Simulation summary

Calculations on AcRhSbO in P4/nmm with r²SCAN yield a λ at the reflectance dip of 450 nm and a reflectance at the local minimum of the reflection spectrum of 29 %.

Calculations on ScVRu in Cmcm with r²SCAN yield a Sc-3d N(E_F) per eV per Sc atom of 0.32, a V-3d N(E_F) per eV per V atom of 1.01 and a Ru-4d N(E_F) per eV per Ru atom of 0.28.

Calculations on Ca4As2N in I4/mmm with r²SCAN yield an unsigned quadrupole coupling constant (QCC) of N of 0.720 MHz and a frequency of the uppermost N NQR line of 0.540 MHz.

Calculations on manganese tetrathiomolybdate (MnMoS4) in Cmm2 with r²SCAN+rVV10 yield a mean Bader effective charge Q_B of Mn of 1.08 e, a mean Bader effective charge Q_B of Mo of 1.40 e and a mean Bader effective charge Q_B of S of -0.62 e.

With r²SCAN, we obtain for Ni5AuZn6 in Cmmm an elastic constant C44 of 92.7 GPa, an elastic constant C55 of 98.8 GPa and an elastic constant C66 of 85.8 GPa.

With r²SCAN, we obtain for A15 Ti3Pt a ħω_p (intraband, unscreened) of 3.13 eV, a smallest principal value of unscreened ħω_p of 3.08 eV, a ħω of the lowest plasmon of 13.50 eV, a negative of the ratio of the real to the imaginary part of the permittivity at 633 nm of 0.41, an opaque-surface solar absorptance α_sol of 37 % and a T_lum (film thickness 10 nm) of 21 %.

Calculations on CsGdCdSe3 in Cmcm with r²SCAN+rVV10 shifted to the HSE06 gap yield a refractive index n along [100] at λ = 589 nm of 2.49, a real part of the refractive index for E ∥ b at 589 nm of 2.35 and a refractive index n in the crystallographic c direction at λ = 589 nm of 2.51.

With r²SCAN, we obtain for Y3Zn2In in P4/mmm an average volume of yttrium atoms by Bader partitioning of 17.9 Å^3, an average volume of zinc atoms by Bader partitioning of 27.5 Å^3 and an average volume of indium atoms by Bader partitioning of 34.6 Å^3.

Calculations on Ca3AsN in Pnma with r²SCAN yield an unsigned quadrupole coupling constant (QCC) of N of 0.088 MHz and a frequency of the uppermost N NQR line of 0.085 MHz.

With HSE06, we obtain for Gd2HfO5 in C2/c a calculated energy gap of 5.9 eV.

With r²SCAN, we obtain for Ba3Zn2Al4 in P-6m2 a magnetization of 0.008 T and a Fermi-level spin polarization of -15 %.

With r²SCAN+rVV10, we obtain for Ba3PdBi in P2_1/m a per-atom electron population of the occupied Bi(6p) states of 4.9 and a bismuth 6p band centre (filled states only, Fermi level at zero) of -1.81 eV.